Simulation summary

DFT-PBEsol predicts that Pd2GeSi (Pmn21, no. 31) has a cell parameter a of 3.492 Å, a lattice parameter b of 5.661 Å, a unit-cell parameter c of 6.144 Å, a mass density of 8.572 g/cc, an avg. NN distance r_NN of 2.460 Å and a shortest interatomic contact of 2.422 Å. DFT-r2SCAN predicts that Al substituting for Ni in KNi2Se2 (I4/mmm) (1 in 10) has a cell parameter a of 3.885 Å, a unit-cell parameter c of 13.40 Å, an average nearest-neighbor distance at the 4-coordinate dopant site of 2.433 Å and a relative variation of the volume per atom of 1.484 %. DFT-PBEsol gives Sc2GaAlO6 (R3, no. 146) a cell parameter a of 5.100 Å and a unit-cell parameter c of 13.72 Å. DFT-PBEsol gives Ga-site Zn (site 2 of 3) in Ga3P2As (Cmc21, no. 36) (16.7% Zn) a cell parameter a of 3.856 Å, a lattice parameter b of 20.11 Å, a unit-cell parameter c of 6.414 Å, an average nearest-neighbor distance at the 4-coordinate dopant site of 2.373 Å and a relative variation of the volume per atom of -0.761 %. DFT-PBE gives LaPt2GeSi (P4/nmm, no. 129) a cell parameter a of 4.361 Å and a unit-cell parameter c of 10.06 Å. DFT-PBEsol gives NiSnSb2 (R3m) a cell parameter a of 4.215 Å, a unit-cell parameter c of 21.52 Å, a mass density of 6.333 g/cc, an avg. NN distance r_NN of 2.541 Å and a shortest interatomic contact of 2.430 Å. DFT-PBEsol predicts that a two-dimensional crystal of In5GaSe6 has a cell parameter a of 3.951 Å, a lattice parameter b of 20.55 Å, an avg. NN distance r_NN of 2.591 Å, an out-of-plane distance between the outermost atoms of 5.429 Å and an average nearest-neighbor distance around Se (CN = 3) of 2.613 Å. Experiment gives MnGaGe (P4/nmm) a = 3.963, c = 5.895 Å (Cu2Sb type). DFT-PBE predicts that MnGaGe (P4/nmm) has a cell parameter a of 3.943 Å, a unit-cell parameter c of 5.873 Å, a mass density of 7.176 g/cc, an avg. NN distance r_NN of 2.530 Å and a shortest interatomic contact of 2.519 Å. DFT-PBE predicts that CoAuSi2 (Pmc21, no. 26) has a cell parameter a of 3.478 Å, a lattice parameter b of 6.025 Å, a unit-cell parameter c of 5.441 Å, a mass density of 9.092 g/cc, an avg. NN distance r_NN of 2.323 Å and a shortest interatomic contact of 2.269 Å. As measured, ZnSe (stilleite, cubic, F-43m) has a density of 5.263 g/cm³ (298 K, X-ray cell volume). DFT-r2SCAN gives 4H-ZnSe (P63mc) a cell parameter a of 4.002 Å, a unit-cell parameter c of 13.11 Å, a mass density of 5.271 g/cc, an avg. NN distance r_NN of 2.452 Å and a shortest interatomic contact of 2.451 Å. In experiments on ZrTiO4 (orthorhombic, Pbcn), the density is 5.15 g/cm³ (theoretical density from unit cell). DFT-PBEsol predicts that ZrTiO4 (C2/m, no. 12) has a cell parameter a of 10.87 Å, a lattice parameter b of 3.885 Å, a unit-cell parameter c of 7.769 Å, a mass density of 4.408 g/cc, an avg. NN distance r_NN of 1.962 Å and a conventional-cell β of 111.1 °. DFT-PBEsol predicts that CuIn4 (Ccce, no. 68) has a cell parameter a of 6.144 Å, a lattice parameter b of 11.91 Å, a unit-cell parameter c of 6.181 Å, a mass density of 7.678 g/cc, an avg. NN distance r_NN of 2.719 Å and a shortest interatomic contact of 2.719 Å. DFT-PBEsol gives Al2AsN (P-4m2, no. 115) a cell parameter a of 3.510 Å, a unit-cell parameter c of 5.060 Å, a mass density of 3.806 g/cc, an avg. NN distance r_NN of 2.081 Å and an average nearest-neighbor distance around Al (CN = 2) of 1.980 Å. DFT-PBE predicts that Ba2ZrNbO6 (Fm-3m) has a cell parameter a of 8.345 Å. DFT-r2SCAN gives Se-site N in ZnAlInSe4 (I-4, no. 82) (1 in 20) a cell parameter a of 5.543 Å, a unit-cell parameter c of 11.44 Å, an average nearest-neighbor distance at the 3-coordinate dopant site of 2.018 Å and a relative variation of the volume per atom of -2.282 %. DFT-PBEsol predicts that Pt-site Ag in FePt2Ni3 (P4/mmm, no. 123) (25% Ag) has a cell parameter a of 2.646 Å, a unit-cell parameter c of 10.56 Å, an average nearest-neighbor distance at the 12-coordinate dopant site of 2.646 Å and a relative variation of the volume per atom of 0.679 %.